First-principles data

## tetragonal MnFeGa2 [I4/mmm, no. 139]
r²SCAN results
net moment: 0.00 μB/atom